Simulation summary

When N on O's site next to a vacancy of Ga in β-Ga2O3 [C2/m] (on the Ga site with 4 O neighbours at a mean 1.84 Å and the O site with 3 Ga neighbours at a mean 1.87 Å, net spin 0 μB at charge +2 and 1 μB at charge +1) is calculated with DFT-r2SCAN (remark: one charge is never the lowest (negative U); the same atoms are lower as another defect; it has rearranged away from the named sites; from an extrapolated curve; such barriers missed their lab check, and real ones can be far lower), the classical e⁻ capture barrier (CCD curve crossing, q_initial = +2) is 0.00 eV and the Marcus electron-capture barrier, q = +2 is 0.00 eV. We ran HSE06-D3(BJ)//r2SCAN+rVV10 on the reaction Ti* + CH3SH(g) → Ti(SCH3)* + H* (on O) at a top Ti atom (originally bonded to 5 O) on bare rutile TiO2(110) (1.15 nm² cell) (remark: not checked against measurements; sensitive to the slab's thickness) and found that its reaction energy of the ligand's uptake is -1.34 eV. We ran optB88-vdW on rev-vdW-DF2 geometries on an ordered monolayer of the sulfonic acid C10H5F17O3S (R-SO3H → RSO3* + ½ H2, R = 1H,1H,2H,2H-perfluorodecyl) on pristine Ag(111) (coverage 3.47 molecules nm⁻², 1 per surface cell) (remark: not checked against measurements; noisy by about 0.05 eV) and found that its work function Φ of the uncoated substrate is 4.82 eV. When interstitial iodine in Ni2Al3 [P-3m1] (another low-energy site, I coordinated by 6 Al and 4 Ni, host Al and Ni displaced off the lattice sites, 0.71 Å from the nearest ideal Al site) is calculated with DFT-r2SCAN, the nearest I–Al separation is 2.54 Å, the nearest I–Ni separation is 2.56 Å and the distance from I to the nearest Ni vacancy is 1.9 Å. We ran LAK on r2SCAN geometries on a Zn atom (bonded to 4 O at 1.94 to 2.17 Å) in amorphous InGaZnO_x (In/Ga/Zn molar ratio 2/1/3) (defect-free, melt-quenched sample 7) (remark: such values missed their lab check; a learned potential made the glass) and found that its ⁶⁷Zn quadrupole coupling C_Q (eQV_zz/h) is 31.1 MHz. We ran DFT-r2SCAN on the recoil ejection of HfF from the surface of rearranged form of bare monoclinic HfO2(001), then modified (O replaced by 2 F: 5.7 per nm²) (kick along the outward normal to the group HfF as a whole, which has 3 Hf-O and 3 Hf-F bonds to the surface and whose Hf lies 1.69 Å below the highest atom, 1.06 nm² cell at 0 K) and found that its mean length of its Hf–O bonds with the surface prior to the kick is 2.23 Å, its mean length of its Hf–F bonds with the surface prior to the kick is 2.07 Å, its Hf-F interatomic distance within the group, before the kick is 1.89 Å, its sum of Bader charges over the group's atoms prior to recoil is 2.07 e, its Bader charge on the kicked Hf atom before the kick is 2.74 e and its mean partial charge from Bader analysis on the fluorine attached to it before momentum transfer is -0.73 e. When a Zn atom (bonded to 3 O; to 4 O without the defect; 1.66 Å from the defect) at an O vacancy (charge 0; the missing O was bonded to 1 In and 2 Zn; nearest metals Zn at 1.7 Å, Zn at 1.8 Å, In at 1.8 Å, In at 3.2 Å and Ga at 3.5 Å) in amorphous InGaZnO_x (In/Ga/Zn molar ratio 3/1/2) is calculated with DFT-r2SCAN (remark: such values missed their lab check; a learned potential made the glass), the ⁶⁷Zn quadrupole coupling C_Q (eQV_zz/h) is -13.0 MHz and the quadrupole asymmetry parameter η is 0.17. We ran LAK on r2SCAN geometries on an O atom (bonded to 3 In and 1 Ga at 1.82 to 2.56 Å) in amorphous In-Ga-O with In:Ga = 2:1 (defect-free, melt-quenched sample 5) (remark: such values missed their lab check; a learned potential made the glass) and found that its oxygen-17 quadrupolar coupling C_Q is 3.39 MHz. When the reaction Ru(dmbd)(CO)3* → Ru(CH3C(CH)C(CH2)CH3)(CO)3* + H* on Ru(0001) precovered with 3.8 CO per nm² (1.59 nm² cell, dmbd: 2,3-dimethylbutadiene) is calculated with harmonic transition-state theory on rev-vdW-DF2 (remark: this method missed its lab check on clean surfaces' barriers; may be too fast, as any rise to the separated fragments isn't counted), the log10(s_r) at 300 °C, with s_r the reactive sticking coefficient without blocking by the layer is 0.0. We ran r2SCAN+rVV10//rev-vdW-DF2 on N2O adsorbed on Rh(111) precovered with 9.9 O per nm² (1.01 nm² cell) (remark: the same calculation in rev-vdW-DF2 missed its lab check on clean surfaces; the search may have missed a lower arrangement of the layer; the slab's lower magnetic state isn't used; it binds differently on the clean surface) and found that its change in adsorption energy relative to the clean surface (positive = weaker binding) is 0.49 eV. When the recoil ejection of Si(CH3) from the surface of CH3-functionalized amorphous SiO2 (4.1 Si-CH3 per nm²) (Si(CH3) given 30.63 eV along the outward surface normal as one unit, bound by 3 Si-O bonds, Si 2.25 Å beneath the top atom, 1.45 nm² cell, T = 0 K, one MD run, leaving fragment counted as the kicked atoms and any ligands that stayed on them, without those that detached) is calculated with r2SCAN molecular dynamics (remark: a learned potential made the glass), the kinetic energy associated with the fragment's normal velocity at 4.61 fs is 28.52 eV, the kinetic energy associated with the fragment's normal velocity at 9.22 fs is 24.79 eV, the kinetic energy associated with the fragment's normal velocity at 13.86 fs is 20.56 eV, the kinetic energy associated with the fragment's normal velocity at 19.49 fs is 16.38 eV, the kinetic energy associated with the fragment's normal velocity at 25.76 fs is 12.42 eV and the kinetic energy associated with the fragment's normal velocity at 33.51 fs is 8.45 eV. When O interstitial near the m-HfO2(001)/a-SiO2 interface (2.2 Å into the monoclinic HfO2 from interface 1, bonded to 2 Hf + 1 O at charge +2, bonded to 2 Hf + 1 Si at charge -2, Fermi level at the VBM of monoclinic HfO2, against O2 molecules) is calculated with HISS (remark: one site in one model; its depth differs with its charge; not checked against measurements), the formation energy of the +1 charge state is -1.10 eV. We ran DFT-r2SCAN on the (0001) facet of SiC [P63mc] (6H polytype, 30.2 Å slab, relaxed in the 1×1 cell, cut between atomic planes 1.89 Å apart, with Si outermost on one side and C on the other, on the side cut with C outermost, for the C atom 2.37 Å below the outermost atom) (remark: may depend on the slab's thickness) and found that its outward relaxation relative to the bulk-terminated position is -0.01 Å, its in-plane displacement from the bulk position is 0.00 Å, its QTAIM atomic charge is -2.68 e, its nearest C–Si separation is 1.878 Å and its atomic moment μ_at is 0.10 μB. When the gas-phase dissociative ionization e⁻ + Zr(OMe)4(SMe2) → Zr(OMe)3(SMe2)⁺ + OCH3 + 2 e⁻ is calculated with ωB97M-V//ωB97X-D3(BJ) (remark: not checked against measurements), the thermodynamic threshold energy at 0 K is 9.15 eV. When HCOOH adsorbed on the bare (111) facet of Pd (non-dissociative adsorption, θ = 0.95 nm⁻²) is calculated with rev-vdW-DF2, the min. d(O–Pd), adsorbate O to surface Pd is 2.23 Å. We ran ωB97M-V//ωB97X-D3(BJ) on the gas-phase protolysis RhCl3 + (CH3)2NNH2 → Rh(CH3N(CH3)NH)Cl2 + HCl (remark: this method missed its lab check on activation energies; the saddle lies below the separated products; a ground state's spin is unsure) and found that its 298 K activation enthalpy for the singlet channel measured from the separated-reactant asymptote is -140.8 kJ/mol. When the gas-phase dissociative electron attachment e⁻ + Sc(NEtMe)2(OH) → Sc(NEtMe)(OH)⁻ (rearranged) + NEtMe is calculated with r2SCAN-D4//ωB97X-D3(BJ) (remark: not checked against measurements), the thermodynamic threshold energy at 0 K is 3.01 eV. When the recoil ejection of GeCl from the surface of surface obtained by adding 3.1 HCl units per nm² to clean Ge(100) with p(2×2) dimer buckling (1.28 nm² cell, 0 K, initial velocity along the outward normal given to the whole GeCl unit, which is anchored by 3 Ge-Ge bonds and whose Ge sits 2.03 Å below the top atom) is calculated with DFT-r2SCAN (remark: this method missed its lab check on differences between elements' cohesive energies), the unrelaxed removal energy of neutral GeCl (all atoms fixed) is 5.10 eV. When Ga on Al's site next to Hf on Al's site in wurtzite AlN [P63mc] (in its lowest form at each charge) is calculated with DD-r2SCAN (remark: not checked against measurements), the defect relaxation volume in charge state +1 at E_F = E_VBM is 9.7 Å³, the charge-state +1 relaxation volume, Fermi level pinned to the conduction band edge is 16.8 Å³, the rate of change of the formation energy with equibiaxial tensile strain in (001), charge +1, Fermi level at the top of the valence band is -147 meV/% and the slope of defect formation energy vs. tensile strain, uniaxial stress along [100], charge +1, Fermi level at the valence band edge is -53 meV/%. When the reaction AlH3(N(CH3)3)* → AlH2(N(CH3)3)* + H* on Al/Rh-terminated RhAl(110) precovered with 11.9 F per nm² (slab area 1.01 × 10⁻¹⁴ cm² per cell) is calculated with harmonic transition-state theory on optB88-vdW//rev-vdW-DF2 (remark: the same calculation in rev-vdW-DF2 missed its lab check on clean surfaces' barriers; the surface itself rearranges; the layer rearranges into a lower form than its reference; an adsorbed state may be short-lived; it may split as it lands; the layer has a lower arrangement that the search missed; the saddle has no imaginary mode on a rigid slab; counts from the reactant's rearranged layer; may include a further rebuilding of the surface; the saddle is mainly another motion than the bond's breaking; may be too fast, as any rise to the separated fragments isn't counted), the log10 of the forward rate coefficient in s⁻¹ at 200 °C is 9.5, the log10 of the forward rate coefficient in s⁻¹ at 300 °C is 10.0 and the log10 of the forward rate coefficient in s⁻¹ at 400 °C is 10.4. When the ligand transfer F* + BI3 → I* + BFI2, which hands I to a top Al atom (originally bonded to 3 O and 3 F) on fluorinated α-Al2O3(0001), with 15.3 F per nm² (1.37 nm² cell) is calculated with r2SCAN+rVV10 (remark: a surface atom is also pulled from its site; the product has a lower form), the change in zero-point energy from the separated reactants to the separated products is -0.01 eV. When the N-decorated O vacancy close to the interface of Al2O3 on Si(001) (0.2 Å from the upper (001) face of Si, interface 1, into amorphous Al2O3) is calculated with TASK (remark: one site in one model; shallow levels aren't counted), the Fermi-level-independent charge state within the band gap of Si is -1 e. When OH⁻-induced splitting of the Nb–N bond in the oxidized niobium nitride surface model NbO(OH)2-NHNbO(OH)2 under aqueous conditions (1 M etchant, +3 explicit H2O, hydrolytic cleavage) is calculated with ωB97M-V/SMD//B3LYP-D4 (remark: this method missed its lab check; the metal has fewer neighbors than in many solids, so may react far more easily than its film; the metal may hold too few waters; ωB97M-V's barriers on metals are below measured ones; forms with a further bridge, which can be much lower, were left out), the ΔE‡_elec(gas) contribution to ΔG‡ (25 °C) is 41.7 kJ/mol, the continuum solvation component of the Gibbs free energy barrier at 25 °C is -2.7 kJ/mol, the ΔZPE term of the free-energy barrier ΔG‡ at 25 °C is -11.7 kJ/mol, the thermal enthalpy term in the activation free energy at 25 °C is 1.9 kJ/mol and the entropic component of the activation free energy (−TΔS, 25 °C) is -3.6 kJ/mol. We ran PBEsol on r2SCAN geometries on vacancy-mediated chromium diffusion in Mo3Si [Pm-3n] (substitutional on the Mo site, paired with V_Mo) and found that its magnetic moment of Cr in the lowest-energy state is 0 μB. We ran ωB97X-D3(BJ) on the pre-reactive complex for the protonolysis reaction Ga(CH3)(OH)2 + H2O → Ga(OH)3 + CH4 in the gas phase (calculated as a singlet) and found that its r_H–C (bond formed during the reaction) is 3.20 Å and its bond order (Mayer) of the H–C bond formed on going from reactants to products is 0.00. We ran HSE06 ΔSCF on r2SCAN geometries on Si on Al's site next to a vacancy of La in rhombohedral LaAlO3 [R-3c] (charge -2, atom: O with 1 Si at 1.79 Å, 1 Al at 1.96 Å and 3 La at 2.52 to 2.75 Å, 1.8 Å from the defect) (remark: such values missed their lab check) and found that its O 1s core-level shift (CLS) referenced to the ideal bulk crystal is 0.05 eV. When the etch step H2O2(g) → H2O (near the surface, with no covalent bond to it) + O (on the site's own Si and its neighbour Si), with the surface's Si-Si (the named bond) parted (the first reaction of H2O2 near the Si-Si chain bond of (*Si)(*SiH)2SiF) on Si(110), with one H on each top Si atom (1.25 nm² cell) is calculated with HSE06-D3(BJ)//r2SCAN+rVV10 with a CCSD(T) cluster correction (remark: not checked against measurements), the initial-state adsorption energy E_ad (negative for binding) is -0.25 eV and the ΔE (separated reactants → product) is -5.26 eV. We ran optB88-vdW//rev-vdW-DF2 on the reaction CO2* → CO* + O* on Al-terminated RuAl(100) precovered with 11.2 CO per nm² (slab area 1.07 × 10⁻¹⁴ cm² per cell) (remark: the same calculation in rev-vdW-DF2 missed its lab check on clean surfaces' barriers; the layer rearranges into a higher form than its reference, and a lower one may exist; it binds differently on the clean surface) and found that its E_TS(covered) − E_TS(clean), both relative to the gas phase is 1.71 eV. We ran LDA on PBEsol geometries on random vacancies on the Zr sublattice of Zr2Si [I4/mcm] (9% Zr-site defects, equivalent to 6.2 in every 100 lattice sites, spins initialized ferromagnetically) (remark: from only one cell; not fully relaxed; relaxed without spin) and found that its mean absolute local magnetic moment is 0.00 μB and its maximum absolute atomic magnetic moment is 0.00 μB. We ran DFT-r2SCAN on polar orthorhombic (Pca21) Hf0.5Zr0.5O2 with Ge on 3.12% of the cation sites and Ce on 3.12% of the cation sites (stress-free, one quasi-random Hf15Zr15GeCeO64 cell) (remark: not checked against measurements) and found that its B_H is 203 GPa and its shear modulus G (VRH) is 103 GPa. We ran DFT-r2SCAN on an added N atom (bonded to 1 Ti at 1.77 Å and 2 Al at 1.83 to 1.92 Å; 1.9 Å into the amorphous Al2O3 from the electrode's outer plane) at N on O's site (1.9 Å into the amorphous Al2O3 from the electrode's outer plane) in a stack of amorphous Al2O3 between TiN(001) electrodes with 5.2 more O per nm² (remark: one small model of the interface; the stack has a lower, rebuilt form) and found that its nitrogen net charge from Bader partitioning of the ground-state density is -1.81 e and its number of extra electrons on the core-ionised atom in bands within approximately 1 eV of the Fermi level is 0.00. When a Zn atom (with a share of the trapped electrons; neighbours O at 1.94, 2.00 and 2.03 Å; nearest metal Zn at 2.45 Å; 1.77 Å from the defect) at an O vacancy (charge 0; the missing O was bonded to 4 Zn; nearest metals Zn at 1.6 Å, Zn at 1.8 Å, Zn at 1.8 Å, Zn at 2.9 Å and Zn at 3.1 Å) in amorphous InGaZnO_x (In/Ga/Zn molar ratio 1/3/6) is calculated with DFT-r2SCAN (remark: a learned potential made the glass), the increase in s-electron count within the atomic sphere relative to the same atom without the defect is 0.05.